compound; theory; remark; thermochemical threshold at 0 K [eV]
the gas-phase ion-pair formation e⁻ + WH6 → WH5⁺ (rearranged) + H⁻ + e⁻; B2GP-PLYP-D3(BJ)//ωB97X-D3(BJ); not checked against measurements; 10.71